First-principles data

compound  system  theory  remark  thermochemical threshold at 0 K [eV]
gas-phase dissociative ionization e⁻ + Hf(NMe2)3 → Hf(NMe2)2 + NMe2⁺ + 2 e⁻  -  ωB97M-V//ωB97X-D3(BJ)  not checked against measurements; a ground state's spin is unsure; the ion is taken intact, though it has a lower isomer  12.45
gas-phase ion-pair formation e⁻ + GaH(NMe3) → GaH⁻ + NMe3⁺ + e⁻  -  B2GP-PLYP-D3(BJ)//ωB97X-D3(BJ)  not checked against measurements  8.29
gas-phase dissociative attachment (e + FeO(OH) → OH⁻ + FeO)  -  B2GP-PLYP-D3(BJ)//ωB97X-D3(BJ)  not checked against measurements; a ground state's spin is unsure  2.68
gas-phase ion-pair formation e⁻ + InMe2(hfac) → InMe2⁺ + hfac⁻ + e⁻  hfac: hexafluoroacetylacetonato  B2GP-PLYP-D3(BJ)//ωB97X-D3(BJ)  not checked against measurements  6.26
TaO⁺ + F + 2e⁻ channel in electron ionization of gaseous TaOF  -  B2GP-PLYP-D3(BJ)//ωB97X-D3(BJ)  not checked against measurements  13.73
gas-phase dissociative ionization e⁻ + SiH(OMe)2 → Si(OMe)2 + H⁺ + 2 e⁻  -  ωB97M-V//ωB97X-D3(BJ)  not checked against measurements  15.00
the gas-phase dissociative ionization e⁻ + SnF3(NH2) → SnF2(NH2) + F⁺ + 2 e⁻  -  B2GP-PLYP-D3(BJ)//ωB97X-D3(BJ)  not checked against measurements  21.97
gas-phase ion-pair formation e⁻ + Ge(vinyl)2 → Ge(vinyl)⁺ + C2H3⁻ + e⁻  -  CCSD(T)//ωB97X-D3(BJ)  not checked against measurements  9.44